Calculated properties

When V(Sb)^0 (4-fold site) in Sr2Rh4PdSb3 in P-4m2 (30-atom cell, from the pure elements) is calculated with HSE06 (remark: doubtful: it includes the strain energy of another functional's geometry), the formation energy E_f is 2.92 eV.
We ran PBEsol on V(In)^0 (7-fold site) in Rh3In4 in R-3m (28-atom cell, Rh-rich) and found that its formation energy E_f is 2.13 eV.
When V(As)^0 (site 1 of 2) in In2Ga2PAs3 in C2 (32-atom cell, from the pure elements) is calculated with MACE-MPA-0+D3(BJ) (machine-learned potential), the formation energy E_f is 2.24 eV.
We ran LDA on K(i)^0 in KAs4O6Br in P6/mmm (36-atom cell, from the pure elements) (remark: doubtful: it includes the strain energy of another functional's geometry) and found that its formation energy E_f is -0.05 eV.
When V(Ti)^0 (next to 7 Rh and 1 Ti) in Ti4Rh3 in R-3 (28-atom cell, Rh-rich) is calculated with HSE06 (remark: doubtful: it includes the strain energy of another functional's geometry), the formation energy E_f is 0.50 eV.
We ran PBEsol on V(Ca)^0 in CaNiSb2 in P4/nmm (32-atom cell, from the pure elements) and found that its formation energy E_f is 3.24 eV.
When V(Ti)^0 in Ti2MoAu in Fm-3m (32-atom cell, from the pure elements) is calculated with r2SCAN, the formation energy E_f is 2.61 eV.
When Co(Si)^0 in CaCo2SiP in I4mm (25-atom cell, from the pure elements) is calculated with LDA (remark: doubtful: it includes the strain energy of another functional's geometry), the formation energy E_f is 2.30 eV.
We ran PBEsol on V(Sr)^0 in SrIn5 in P6/mmm (36-atom cell, Sr-rich) (remark: doubtful) and found that its formation energy E_f is 2.20 eV.
We ran PBEsol on V(Sn)^0 in HfRhSn in P-62c (36-atom cell, from the pure elements) and found that its formation energy E_f is 2.99 eV.
When Li(i)^0 in Cd2Zn4S5Se in Cm (36-atom cell, from the pure elements) is calculated with HSE06 (remark: doubtful: it includes the strain energy of another functional's geometry), the formation energy E_f is 0.31 eV.
We ran PET-MAD-S 1.6 (machine-learned potential) on Cu(V)^0 (site 3 of 5) in V12CuGe3 in Pmmm (32-atom cell, from the pure elements) and found that its formation energy E_f is 0.81 eV.
When v(V)^0 (site 3 of 3) in a sheet of WV3Se8 (36-atom cell, from the pure elements) is calculated with PBEsol, the formation energy E_f is 4.59 eV.
We ran PBEsol on a neutral Hf vacancy in HfTaVC2 in R3m (35-atom cell, from the pure elements) and found that its formation energy E_f is 5.21 eV.
When a neutral Se vacancy (site 1 of 4) in VMo2NbSe8 in P-6m2 (36-atom cell, from the pure elements) is calculated with PET-OMat-S (machine-learned potential) (remark: doubtful: it includes the strain energy of another functional's geometry), the formation energy E_f is 3.04 eV.
When V(Ag)^0 in LiSr2AgO4 in P4/mmm (32-atom cell, from the pure elements) is calculated with SCAN (remark: doubtful: it includes the strain energy of another functional's geometry), the formation energy E_f is 3.82 eV.
We ran PBEsol on Al(Fe)^0 in FePd6Al in P4/mmm (32-atom cell, from the pure elements) and found that its formation energy E_f is -2.19 eV.
When Hf(i)^0 in strontium hafnate (SrHfO3) in R-3 (30-atom cell, from the pure elements) is calculated with PET-OMat-S (machine-learned potential), the formation energy E_f is 4.05 eV.
When Nb(Ta)^0 (next to 6 Mo, 2 Nb and 6 Ta) in Ta4NbMo3 in Pmmm (32-atom cell, from the pure elements) is calculated with rev-vdW-DF2 (remark: doubtful: it includes the strain energy of another functional's geometry), the formation energy E_f is 0.09 eV.
When Sn(i)^0 in TiSnTaS6 in Cm (27-atom cell, from the pure elements) is calculated with PET-OMat-S (machine-learned potential) (remark: doubtful: it includes the strain energy of another functional's geometry), the formation energy E_f is 1.08 eV.
We ran r²SCAN+SOC on a neutral V-on-Ga antisite (site 1 of 2) in V12Ga3Sn in Pmmm (32-atom cell, from the pure elements) and found that its formation energy E_f is 0.48 eV.
When V(Se)^0 (site 1 of 2) in ordered PbS0.25Se0.75 in Imm2 (32-atom cell, from the pure elements) is calculated with PBEsol, the formation energy E_f is 2.18 eV.
We ran TM on a neutral Ag-on-Pd antisite (next to 4 Ag, 2 Bi and 6 Pd) in Pd5Ag2Bi in C2/m (32-atom cell, from the pure elements) (remark: doubtful: it includes the strain energy of another functional's geometry) and found that its formation energy E_f is 0.32 eV.
When Pt(Ta)^0 in TaRuPtPd in Pmmm (32-atom cell, from the pure elements) is calculated with PBEsol, the formation energy E_f is 2.83 eV.